DFT results

* AlN (aluminum nitride), (Ti(Al) + Be(Al)) complex, -1 charge state, S = 1/2, symmetry close to Cs: r²SCAN on HSE06 geometries integrated spin density summed over all Al sites 0.07 electrons, integrated spin density summed over all Be sites 0.00 electrons, integrated spin density summed over all N sites 0.08 electrons, integrated spin density summed over all Ti sites 0.85 electrons